DFT results

With DFT (PBE), we obtain for WTiO4 (Cmmm) (+2% biaxial strain in the (010) plane) a N(E) within ~0.2 eV of E_F of 0.649 states/eV per atom. Calculations on Ag4In (P-6m2) with DFT (PBE) (remark: doubtful: it includes the strain energy of another functional's geometry) yield a heat of formation of 0.06 eV/atom. With DFT (PBEsol), we obtain for Ca2WTeO8 (I-4) an average electron effective mass of 1.13 m₀. With r2SCAN meta-GGA, we obtain for Cd4 Hf1 O8 Sn1 (P2/m) (at a pressure of 7.5 GPa) (remark: doubtful) a m_h* (harmonic average over directions) of 2.041 m₀. Calculations on SnSiO4 (P21) (on the lattice of GeSiO4) with DFT (PBE) yield a mean nearest-neighbour distance of 1.747 Å and a ⟨d_NN⟩ (Sn site, 4-fold coordination) of 1.959 Å. Calculations on LiInNCl (R3m) with LAK yield an average electron effective mass of 0.23 m₀. Calculations on Ge1 Sn1 (R-3m) (-1.5% isotropic strain within the (0001) plane) with DFT (PBEsol) yield an atomic volume of 27.9 Å^3/atom. Calculations on α-SrMnO3 (P63/mmc) (uniaxial [1-100] strain of +0.8%) with DFT (PBEsol) (remark: not the ground state) yield a lattice parameter along the a axis of 5.452 Å, a lattice parameter c of 9.046 Å, a mass per unit volume of 5.464 g/cc, a mean nearest-neighbour distance of 2.048 Å, a minimum distance from Sr to its nearest neighbors of 2.705 Å and a longest Sr–X distance (X = first-shell neighbor) of 2.841 Å. As measured, unstrained SrMnO3 (α, hexagonal four-layer, P63/mmc) has a = 5.454, c = 9.092 Å (single crystal, X-ray diffraction).